Task: estimate the transition-state theory on r2SCAN+rVV10 result for the reaction Hf(NMe2)4 → C8H23HfN4* + H* (by C-H scission; Hf(NMe2)4 = tetrakis(dimethylamido)hafnium) at a full inhibitor layer of iodoethane (bound by EtI → C2H5* + I*; 2.7 per nm²) on clean Cu(111) (10 Pa gas pressure, 1.48 nm² cell) (remark: not checked against measurements; a product has no bond to the surface, and might desorb; assumes that the H is carried off; the inhibitors move aside, over an unknown barrier; with estimated vibrations).
Answer: log10 of the net rate per site in s⁻¹ at 150 °C, ignoring competing reactions -7.8, log10 of the net rate per site in s⁻¹ at 250 °C, ignoring competing reactions -7.4 and log10 of the net rate per site in s⁻¹ at 350 °C, ignoring competing reactions -7.0

Task: estimate the transition-state theory on ωB97M-V//r2SCAN+rVV10 result for the reaction Al(iBu)3 → AlC8H18* + C4H9* (Al(iBu)3 = triisobutylaluminium) on amorphous SiO2 with 4.1 OH per nm² (1.45 nm² cell, gas at 10 Pa) (remark: r2SCAN+rVV10 missed its lab check on sticking probabilities; one patch of a glass that a learned potential made; the product can fall back, so it assumes a further step that takes 1 s; the slab has a lower form; with estimated vibrations).
Answer: log10 of the net rate per site in s⁻¹ at 150 °C, ignoring competing reactions -2.7, log10 of the net rate per site in s⁻¹ at 250 °C, ignoring competing reactions -1.5, log10 of the net rate per site in s⁻¹ at 350 °C, ignoring competing reactions -1.9 and log10 of the net rate per site in s⁻¹ at 450 °C, ignoring competing reactions -2.6

Task: estimate the transition-state theory on optB88-vdW//r2SCAN+rVV10 result for the reaction MoCl5 → MoCl4* + Cl* at a full inhibitor layer of p-toluidine (bound by toluidine → C7H8N* + ½ H2; 2.0 per nm²), less one molecule per cell, on clean Mo(110) (10 Pa gas pressure, 1.54 nm² cell) (remark: not checked against measurements; an upper limit; other bonds change too; with estimated vibrations).
Answer: log10 of the net rate per site in s⁻¹ at 250 °C, ignoring competing reactions 4.1, log10 of the net rate per site in s⁻¹ at 400 °C, ignoring competing reactions 4.1 and log10 of the net rate per site in s⁻¹ at 550 °C, ignoring competing reactions 4.0

Q: What does transition-state theory on optB88-vdW//r2SCAN+rVV10 give for the reaction O-H* + Hf(MeCp)2Me2 → O-Hf(MeCp)Me2* + MeCpH (Hf(MeCp)2Me2 = dimethylbis(methylcyclopentadienyl)hafnium) at a full inhibitor layer of butanethiol (bound by BuSH + OH* → C4H9S* + H2O; 3.3 per nm²), less one molecule per cell, on amorphous HfO2 with 6.7 OH per nm² (1.19 nm² cell, gas at 10 Pa) (remark: not checked against measurements; an unconfirmed saddle; one patch of a glass that a learned potential made; the separated products may be too high; with estimated vibrations)?
A: The log10 of the net rate per site in s⁻¹ at 150 °C, ignoring competing reactions is -4.3, the log10 of the net rate per site in s⁻¹ at 250 °C, ignoring competing reactions is -4.0 and the log10 of the net rate per site in s⁻¹ at 350 °C, ignoring competing reactions is -3.8.

Task: estimate the transition-state theory on rev-vdW-DF2//r2SCAN+rVV10 result for the reaction [C2H3O2]* + TiCl4 → Cl* + [C2H3O2]TiCl3* at a full inhibitor layer of acetic acid (bound by AcOH → C2H3O2* + ½ H2; 7.6 per nm²) on clean Ru(0001) (10 Pa gas pressure, 1.57 nm² cell) (remark: not checked against measurements; a chelated product may be lower; a product has no bond to the surface, and might desorb; the adsorbed precursor is ionized, so this holds only at about one per cell; with estimated vibrations).
Answer: log10 of the net rate per site in s⁻¹ at 150 °C, ignoring competing reactions -18.5, log10 of the net rate per site in s⁻¹ at 250 °C, ignoring competing reactions -15.0 and log10 of the net rate per site in s⁻¹ at 350 °C, ignoring competing reactions -12.7

Task: estimate the transition-state theory on HSE06-D3(BJ)//r2SCAN+rVV10 result for the reaction O-H* + MoCl5 → O-MoCl4* + HCl at a full inhibitor layer of ethanethiol (bound by EtSH + OH* → C2H5S* + H2O; 4.5 per nm²), less one molecule per cell, on amorphous Al2O3 surface bearing 7.2 OH groups per nm² (10 Pa gas pressure, 1.11 nm² cell) (remark: not checked against measurements; one patch of a glass that a learned potential made; the slab has a lower form; with estimated vibrations).
Answer: log10 of the net rate per site in s⁻¹ at 250 °C, ignoring competing reactions 4.1, log10 of the net rate per site in s⁻¹ at 400 °C, ignoring competing reactions 3.9 and log10 of the net rate per site in s⁻¹ at 550 °C, ignoring competing reactions 3.2

Task: estimate the transition-state theory on rev-vdW-DF2//r2SCAN+rVV10 result for the reaction Ru(chd)(CO)3 → Ru(chd)(CO)2* + CO* (Ru(chd)(CO)3 = tricarbonyl(1,3-cyclohexadiene)ruthenium) on clean Pt(111) (10 Pa gas pressure, 1.07 nm² cell) (remark: this method missed its lab check on sticking probabilities; a lower path may exist; its electronic state is in doubt; the adsorbed molecule has a nearly broken bond).
Answer: log10 of the net rate per site in s⁻¹ at 150 °C, ignoring competing reactions 4.2, log10 of the net rate per site in s⁻¹ at 250 °C, ignoring competing reactions 4.2, log10 of the net rate per site in s⁻¹ at 350 °C, ignoring competing reactions 4.1 and log10 of the net rate per site in s⁻¹ at 450 °C, ignoring competing reactions 4.1

Q: What does transition-state theory on r2SCAN+rVV10 give for the reaction BuNH2 → C4H11N* (in which the surface's N-Si bond parts; BuNH2 = butylamine) on non-crystalline Si3N4 with 4.3 surface NH2 and 4.3 surface NH per square nanometer (10 Pa gas pressure, 1.16 nm² cell) (remark: this method missed its lab check on sticking probabilities; its edge-sharing tetrahedra may be unusually reactive; one patch of a glass that a learned potential made; other bonds change too; the product can fall back, so it assumes a further step that takes 1 s; the slab has a lower form)?
A: The log10 of the net rate per site in s⁻¹ at 150 °C, ignoring competing reactions is -3.3, the log10 of the net rate per site in s⁻¹ at 250 °C, ignoring competing reactions is -2.9, the log10 of the net rate per site in s⁻¹ at 350 °C, ignoring competing reactions is -3.4 and the log10 of the net rate per site in s⁻¹ at 450 °C, ignoring competing reactions is -4.9.

Q: What does transition-state theory on optB88-vdW//r2SCAN+rVV10 give for the reaction H2 → H* + H* (on the surface's metal atoms) on W(110), with half a layer of O in threefold hollows (2×1) (1.13 nm² cell, gas at 10 Pa) (remark: r2SCAN+rVV10 missed its lab check on barriers; assumes that the H is carried off)?
A: The log10 of the net rate per site in s⁻¹ at 150 °C, ignoring competing reactions is 2.6, the log10 of the net rate per site in s⁻¹ at 250 °C, ignoring competing reactions is 2.8, the log10 of the net rate per site in s⁻¹ at 350 °C, ignoring competing reactions is 3.0 and the log10 of the net rate per site in s⁻¹ at 450 °C, ignoring competing reactions is 3.1.

Q: What does transition-state theory on r2SCAN+rVV10 give for the reaction O-[C4H12NSi]* + Ti(NMe2)4 → O-Ti(NMe2)3* + [C4H12NSi]NMe2* (Ti(NMe2)4 = tetrakis(dimethylamido)titanium) at a full inhibitor layer of bis(dimethylamino)dimethylsilane (bound by SiMe2(NMe2)2 + H* → SiC4H12N* + C2H7N; 2.0 per nm²) on amorphous TiO2 surface bearing 4.1 OH groups per nm² (10 Pa gas pressure, 1.46 nm² cell) (remark: not checked against measurements; from a constrained structure, not a true saddle; one patch of a glass that a learned potential made; the product can fall back, so it assumes a further step that takes 1 s; the true top may be higher; with estimated vibrations)?
A: The log10 of the net rate per site in s⁻¹ at 150 °C, ignoring competing reactions is -16.2, the log10 of the net rate per site in s⁻¹ at 250 °C, ignoring competing reactions is -16.8 and the log10 of the net rate per site in s⁻¹ at 350 °C, ignoring competing reactions is -17.2.

Task: estimate the transition-state theory on r2SCAN+rVV10 result for the reaction MoCl5 → MoCl4* + Cl* at a full inhibitor layer of 1-hexyne (bound by BuCCH → C6H9* + ½ H2; 5.6 per nm²), less one molecule per cell, on clean (100) surface of TiN (10 Pa gas pressure, 1.78 nm² cell) (remark: not checked against measurements; from a constrained structure, not a true saddle; other bonds change too; the adsorbed precursor is ionized, so this holds only at about one per cell; the inhibitors move aside, over an unknown barrier; the top may be a constrained point on the way into the layer; with estimated vibrations).
Answer: log10 of the net rate per site in s⁻¹ at 250 °C, ignoring competing reactions 4.1, log10 of the net rate per site in s⁻¹ at 400 °C, ignoring competing reactions 4.1 and log10 of the net rate per site in s⁻¹ at 550 °C, ignoring competing reactions 4.0

Q: What does transition-state theory on r2SCAN+rVV10 give for the reaction Ru(tmm)(CO)3 → Ru(tmm)(CO)2* + CO (Ru(tmm)(CO)3 = tricarbonyl(trimethylenemethane)ruthenium) at a full inhibitor layer of aniline (bound by aniline + OH* → C6H6N* + H2O; 3.9 per nm²) on amorphous Ta2O5 with 4.7 OH per nm² (1.27 nm² cell, gas at 10 Pa) (remark: not checked against measurements; from a constrained structure, not a true saddle; one patch of a glass that a learned potential made; the final products' energy is unknown; the slab has a lower form; with estimated vibrations)?
A: The log10 of the net rate per site in s⁻¹ at 150 °C, ignoring competing reactions is -43.2, the log10 of the net rate per site in s⁻¹ at 250 °C, ignoring competing reactions is -35.1 and the log10 of the net rate per site in s⁻¹ at 350 °C, ignoring competing reactions is -29.6.

Q: What does transition-state theory on ωB97M-V//r2SCAN+rVV10 give for the reaction O-H* + Hf(NEtMe)4 → O-Hf(NEtMe)3* + HNEtMe (Hf(NEtMe)4 = tetrakis(ethylmethylamido)hafnium) on amorphous Si2N2O with 1.7 NH2, 3.4 OH and 3.4 NH per nm² (1.18 nm² cell, gas at 10 Pa) (remark: r2SCAN+rVV10 missed its lab check on sticking probabilities; an upper limit; crowded by its periodic images; its edge-sharing tetrahedra may be unusually reactive; no saddle was found; one patch of a glass that a learned potential made; the slab has a lower form)?
A: The log10 of the net rate per site in s⁻¹ at 150 °C, ignoring competing reactions is 4.1, the log10 of the net rate per site in s⁻¹ at 250 °C, ignoring competing reactions is 4.1, the log10 of the net rate per site in s⁻¹ at 350 °C, ignoring competing reactions is 4.0 and the log10 of the net rate per site in s⁻¹ at 450 °C, ignoring competing reactions is 4.0.

Task: estimate the transition-state theory on HSE06-D3(BJ)//r2SCAN+rVV10 result for the reaction Si-H* + BuSH → Si-SBu* + H2 (BuSH = butanethiol) on Si(110) slab with one H adsorbed on each Si atom of the top layer (10 Pa gas pressure, 1.25 nm² cell) (remark: r2SCAN+rVV10 missed its lab check on sticking probabilities; with estimated vibrations).
Answer: log10 of the net rate per site in s⁻¹ at 150 °C, ignoring competing reactions -16.4, log10 of the net rate per site in s⁻¹ at 250 °C, ignoring competing reactions -13.4, log10 of the net rate per site in s⁻¹ at 350 °C, ignoring competing reactions -11.3 and log10 of the net rate per site in s⁻¹ at 450 °C, ignoring competing reactions -9.8

Task: estimate the transition-state theory on optB88-vdW//r2SCAN+rVV10 result for the reaction O-H* + Ru(EtCp)2 → O-Ru(EtCp)* + EtCpH (Ru(EtCp)2 = bis(ethylcyclopentadienyl)ruthenium) at a full inhibitor layer of (dimethylamino)trimethylsilane (bound by SiMe3(NMe2) + H* → SiC3H9* + C2H7N; 3.4 per nm²) on amorphous InGaZnO4 surface bearing 6.9 OH groups per nm² (10 Pa gas pressure, 1.16 nm² cell) (remark: not checked against measurements; crowded by its periodic images; from a constrained structure, not a true saddle; one patch of a glass that a learned potential made; the final products' energy is unknown; the slab has a lower form; with estimated vibrations).
Answer: log10 of the net rate per site in s⁻¹ at 150 °C, ignoring competing reactions -51.7, log10 of the net rate per site in s⁻¹ at 250 °C, ignoring competing reactions -42.1 and log10 of the net rate per site in s⁻¹ at 350 °C, ignoring competing reactions -35.6

Q: What does transition-state theory on rev-vdW-DF2//r2SCAN+rVV10 give for the reaction [C6H5N]H* + MoO2Cl2 → [C6H5N]MoO2Cl* + HCl at a full inhibitor layer of aniline (bound by aniline + OH* → C6H6N* + H2O; 2.7 per nm²), less one molecule per cell, on OH-terminated a-MoO3 (4.1 OH/nm²) as a model for molybdenum native oxide (10 Pa gas pressure, 1.46 nm² cell) (remark: not checked against measurements; a structure isn't fully relaxed; from a constrained structure, not a true saddle; one patch of a glass that a learned potential made; with estimated vibrations)?
A: The log10 of the net rate per site in s⁻¹ at 250 °C, ignoring competing reactions is -6.4, the log10 of the net rate per site in s⁻¹ at 400 °C, ignoring competing reactions is -5.1 and the log10 of the net rate per site in s⁻¹ at 550 °C, ignoring competing reactions is -4.1.